Computed values

trigonal KNiIrBr6 in P312 by r2SCAN+U+rVV10 -> conduction-band density-of-states effective mass 6.6 m_0, conduction band effective density of states N_c at 300 K 4.2e+20 per cm³, energy separation to the next conduction band of the same spin 0.00 eV, E_CBM(opposite spin) − E_CBM 0.20 eV, hole effective mass m_h* 5.4 m_0, hole density-of-states effective mass 7.0 m_0
orthorhombic La3Cu4Ga4 in Immm by r²SCAN -> mean Bader charge on lanthanum atoms 1.49 e, mean Bader charge on copper atoms -0.69 e, mean Bader charge on gallium atoms -0.43 e
C14H10N4O6S in P-1 by HSE -> computed bandgap energy 2.4 eV
tetragonal MgIn2CrF6 in I4/mmm by r2SCAN+U shifted to the HSE06 gap -> static index of refraction (electronic only) 1.84, clamped-ion dielectric permittivity ε(∞) 3.38, index of refraction at 589 nm 1.89, static electronic birefringence 0.034, birefringence (λ = 589 nm) 0.040, photon energy at which the direct absorption coefficient reaches 1 μm⁻¹ 3.81 eV
Ag2SbS3 in Immm by r²SCAN -> EFG V_zz (Ag) -0.97 ×10²¹ V/m², quadrupole asymmetry parameter for silver 0.02, EFG V_zz (Sb) -0.95 ×10²¹ V/m², quadrupole asymmetry parameter for antimony 0.75, Sb quadrupolar coupling constant C_Q (absolute value) 12.5 MHz, highest Sb NQR frequency 3.45 MHz
tetragonal Nb4GaAl in P4/mcc by r²SCAN (remark: metallic, and in good metals electrons carry most of the heat) -> Pugh's ratio B/G 1.63, longitudinal wave velocity 6.43 km s⁻¹, shear-wave speed c_s 3.74 km s⁻¹, Debye-averaged speed of sound 4.15 km s⁻¹, Debye temp. 478 K, glass limit of κ_lat 1.2 W/m·K
Fe6O7F5 in C2 by HSE -> computed E_g^dir 2.03 eV
trigonal PbPuTiO6 in P-31c by r²SCAN -> electron effective mass in the ab plane 29 m_0, electron m* (∥ c) 41 m_0